DFT results

Q: What does HSE06@PBE give for WTeO$_{6}$ in R-3 (under biaxial strain of +1% in the (0001) plane)?
A: The calculated direct band gap is 3.309 eV.